DFT results

When hexagonal MoCoGaC [P63mc] is calculated with HISS, the lowest optical phonon at the zone centre (negative if imaginary) is 81.55 cm⁻¹.

When tetragonal RbCuMnTe2 [I-4m2] is calculated with MACE-MPA-0 (machine-learned potential), the lowest optical phonon at the zone centre (negative if imaginary) is 50.21 cm⁻¹.

When CdSn3O4 [I4mm] is calculated with rVV10, the lowest optical phonon at the zone centre (negative if imaginary) is 53.10 cm⁻¹.

We ran SevenNet-l3i5 (machine-learned potential) on tetragonal BaNiPb3 [I4mm] and found that its lowest optical phonon at the zone centre (negative if imaginary) is 32.63 cm⁻¹.

When orthorhombic TiFe3PtNi [Amm2] is calculated with MACE-MPA-0 (machine-learned potential), the lowest optical phonon at the zone centre (negative if imaginary) is 119.3 cm⁻¹.

When rhombohedral Mg3WO6 [R3] is calculated with MACE-MPA-0 (machine-learned potential), the lowest optical phonon at the zone centre (negative if imaginary) is 178.4 cm⁻¹.

When tetragonal In2B3N5 [I-4m2] is calculated with DFT (PBEsol), the lowest optical phonon at the zone centre (negative if imaginary) is 35.80 cm⁻¹.

When tetragonal Cs2CdGeO4 [I-4] is calculated with DFT (PBEsol), the lowest optical phonon at the zone centre (negative if imaginary) is 51.64 cm⁻¹, the mean electronic relative permittivity is 3.656, the long-wavelength refractive index (mean over directions) is 1.912 and the birefringence (extraordinary less ordinary index) is -0.043.

When tetragonal TiAg2Al [P4/mmm] is calculated with EAM (force field) (remark: doubtful: it relaxed to a cell whose proportions differ from the given one's by over 8%), the lowest optical phonon at the zone centre (negative if imaginary) is 71.53 cm⁻¹.

We ran MACE-MPA-0 (machine-learned potential) on monoclinic TaNbSe5 [C2/m] and found that its lowest optical phonon at the zone centre (negative if imaginary) is -34.79 cm⁻¹.

When triclinic C5H5N3O [P-1] is calculated with HSE06+D3(BJ), the lowest optical phonon at the zone centre (negative if imaginary) is 55.88 cm⁻¹.

When cubic HfFe4Ag [F-43m] is calculated with PET-OMat-S (machine-learned potential), the lowest optical phonon at the zone centre (negative if imaginary) is 138.9 cm⁻¹.